Sn2SeO5 in P-421c, on the lattice of Sn2SO5 by GGA-PBEsol (remark: without LO-TO splitting) -> highest Γ-point phonon frequency 854 cm⁻¹
Nb5V2 in I4/mmm by WC -> DOS within ~0.2 eV of EF 1.546 states/eV per atom
Zr2MoAg in P4/mmm by MACE-MPA-0 (machine-learned potential) -> lowest Γ-point phonon frequency excluding acoustic modes (imaginary reported as negative) 88.06 cm⁻¹
InGa3Al2N6 in C222 by DFT-LDA -> CBM effective mass 0.21 m0
FeGe2SeTe2 in Immm by HSE (remark: not the ground state) -> maximum site-projected spin moment 3.544 Bohr magnetons
Mg3Zn4Te7 in Cm, at the lattice parameters of Cd3Zn4Te7 by HSE -> Debye characteristic temperature from elastic data 210.7 K
TiTe3 (titanium tritelluride) in P21/m by rev-vdW-DF2 -> cell length a 5.926 angstrom, unit-cell edge length b 3.720 angstrom, lattice parameter c 9.868 angstrom, crystal density 6.644 g/cm3, mean NN distance 2.829 angstrom, lattice angle β of the conventional cell 98.19 deg
Fe3Sn2 in R-3m by PBEsol+DMFT -> largest long-lived d-shell local moment in the paramagnetic state 1.488 Bohr magnetons, maximum instantaneous local moment of a d shell 2.168 Bohr magnetons, ratio of the quasiparticle effective mass to the band mass 3.638
Mg2BiPO6 in Cmcm by HSE -> theoretical bandgap energy 5.1 eV
Mo2As3 in C2/m, (001) biaxial strain, ε = +0.8% by r²SCAN -> atomic volume 18 Å3/atom
Cs2TaOBr5 in I4mm, at 1.5 GPa by SG4 -> atomic volume 31 Å3/atom
1T-vanadium ditelluride in P-3m1, without spin polarization by LDA (VWN) -> DOS within ~0.4 eV of EF 0.831 states/eV per atom
Y2Ni5Si2 in P4/mmm by SevenNet-l3i5 (machine-learned potential) -> bulk modulus B0 119 GPa
Fe7Sn7F34 in C2/m by DFT-LDA (remark: not the ground state; doubtful: it includes the strain energy of another functional's geometry) -> E_form -2.3 eV atom⁻¹
AgAu2Pb in Cmc21, (100) biaxial strain, ε = -2.25% by GGA-PBEsol -> cell length a 3.504 angstrom, unit-cell edge length b 10.66 angstrom, lattice parameter c 8.652 angstrom, crystal density 14.58 g/cm3, mean NN distance 2.811 angstrom, minimum distance from Ag to its nearest neighbors 2.783 angstrom
ordered Ba0.75Sr0.25Po in Pm-3m by HSE -> atomic volume 45 Å3/atom
BeGa2Te4 in I-4, biaxially strained by +2% in the (001) plane, cell otherwise fixed by GGA-PBEsol -> directional harmonic mean hole mass ⟨1/mh*⟩⁻¹ 0.232 m0, E_strain 5.401 meV atom⁻¹, half-trace of the in-plane stress tensor (compression negative) 1.642 GPa
CTe2 (carbon ditelluride) in P42/mnm by PBEsol+D3 (remark: doubtful) -> CBM effective mass 0.48 m0
Ta3Ni in Pm-3n, at the lattice parameters of Ta3Pd by r²SCAN -> bulk modulus B0 167 GPa
BaTiSe3 in P3m1, on the lattice of BaTiS3 by LAK -> directional harmonic mean hole mass ⟨1/mh*⟩⁻¹ 0.929 m0
HfZr3Pb2As2 in P-3m1, P-3m1 order with 17% unlike pairs by HSE (remark: doubtful: it includes the strain energy of another functional's geometry) -> E − E(P3m1 ordering) 0.217 meV atom⁻¹
Li2RuO3 in Immm by DFT-LDA -> magnetic moment 0.1 μB/atom
Ti4CrFe3 in P4/mmm by GGA-PBEsol -> E_form -0.3 eV atom⁻¹
Sr2ZrPt3Sb4 in P-4m2, (001) biaxial strain, ε = -2.4% by r2SCAN+rVV10 -> theoretical bandgap energy 0.0 eV
As2S2Se in R-3m by r2SCAN+D3(BJ) -> elastic tensor component C13 18.01 GPa, elastic tensor component C33 41.65 GPa, elastic tensor component C44 18.92 GPa, Poisson's ratio νH in the Hill approximation 0.234
RuInSe4 in P21/c by SOGGA (remark: doubtful: it includes the strain energy of another functional's geometry) -> E_form -0.3 eV atom⁻¹
AgCuAuSn in Pmmm by SG4 -> DOS within ~0.2 eV of EF 0.297 states/eV per atom
PdCu2Cd2 in R-3m by PET-OMat-S (machine-learned potential) -> GH 13.44 GPa, modulus of elasticity (Hill average) 38.59 GPa, elastic tensor component C11 154.9 GPa, elastic tensor component C12 86.19 GPa, elastic tensor component C13 76.17 GPa, elastic tensor component C33 124.9 GPa
LaH2Br in R-3m by r2SCAN+D3(BJ) -> CBM effective mass 2.41 m0
Zr3Zn4Si2 in P-62m by HSE -> lowest Γ-point phonon frequency excluding acoustic modes (imaginary reported as negative) 99.53 cm⁻¹
Tl2TaCl2Br4 in C2/m by MACE-MPA-0 (machine-learned potential) -> atomic volume 33 Å3/atom
Na2SrMnP2O8 in P-3m1 by r²SCAN -> E_form -2.7 eV atom⁻¹